Calculated properties

## CsCl(110) on a SrSnO3(001) substrate
r2SCAN+rVV10 results
W_sep: 0.780 J m⁻²
shortest nearest-neighbor distance across the interface: 2.93 Å
interface dipole: -1.84 eV

## Zn2BeP2 in I-42d, #122
r²SCAN results
volume per atom: 17 Å³/atom

## Al0.25Ga0.75N/Al0.8125Ga0.1875N on Al0.625Ga0.375N(10−10)
HSE06 with spin–orbit coupling results
remark: this method failed a lab check: barrier for holes
valence band offset (first layer relative to the second layer): 0.511 eV

## hexagonal Co(0001) on a MgS(100) substrate
r2SCAN+rVV10 results
shortest nearest-neighbor distance across the interface: 2.42 Å
interface dipole: 1.79 eV